Computed values

At the r2SCAN+rVV10 level, Rb$_{3}$I$_{2}$ in I4/m shows a formation energy of -1.2 eV/atom.

At the GGA-PBE level, CsTaS$_{3}$ in P6$_{3}$mc shows a formation energy of -1.2 eV/atom.

According to GGA-PBE, LiMnBi in P4/nmm has a formation energy of -0.1 eV/atom.

According to r2SCAN+rVV10, TlAgSe in F$\bar{4}$3m has a formation energy of -0.2 eV/atom. As measured, TlAgSe (phase not stated) has a formation enthalpy of -75.8 kJ/mol (298 K, EMF).

At the GGA-PBE level, Fe3Se4 in Pmm2 shows a formation energy of -0.2 eV/atom. In experiments on Fe3Se4 (C2/m), the formation enthalpy is -50.7 kcal/mol, or -0.314 eV/atom (298 K).

According to r2SCAN+rVV10, CsRbCl$_{2}$ in R$\bar{3}$m has a formation energy of -2.3 eV/atom.

According to r2SCAN+U, KCoO$_{2}$ in P$\bar{3}$m1 has a formation energy of -1.3 eV/atom.

At the r2SCAN+rVV10 level, zinc hydroxyfluoride in Pnma shows a formation energy of -1.8 eV/atom.